Calculations on Mo/Al(111) (single adatom, 1.5% biaxial tensile strain) with r²SCAN+rVV10 (remark: functionals disagree on its spin) yield a shortest distance to an Al atom at the most stable adsorption site of 2.49 angstrom, a height above the topmost atom of the clean surface at the most stable adsorption site of 1.74 angstrom, a net Bader charge at the lowest-energy adsorption site of -1.36 e and an abs(μ$_{spin}$) on the adatom (Hirshfeld, lowest site) of 2.65 μB.